First-principles data

compound  symmetry  system  functional  distance of oxygen from its nominal lattice position (lowest of 2 distinct values) [Å]  O displacement from the ideal lattice site (larger of 2 distinct values) [Å]
NiSi  Pnma  pair of off-center substitutional O atoms on Ni sites, MnP structure, supercell of 96 lattice sites, interatomic distance 2.31 Å, site-to-site distance 2.65 Å, 1 shared host neighbour(s), every O bonded to 3 Si  r2SCAN meta-GGA  1.15  1.18